First-principles data

GGA-PBEsol run on BeS3Zn2 (R3m) finished: n_∞ (orientational average) = 2.411, birefringence (n_e − n_o) = 0.041
r²SCAN run on Hg4S2Se3Zn (Imm2) finished: minimum optical phonon frequency ω_min at the Γ point (imaginary modes negative) = 14.71 cm⁻¹
HSE run on MgScZr2 (Pmm2) (remark: doubtful: it includes the strain energy of another functional's geometry) finished: heat of formation = 0.04 eV per atom
EAM (force field) run on Au3MgTi2 (P4/mmm) (remark: doubtful: it relaxed to a cell whose proportions differ from the given one's by over 8%) finished: minimum optical phonon frequency ω_min at the Γ point (imaginary modes negative) = 40.17 cm⁻¹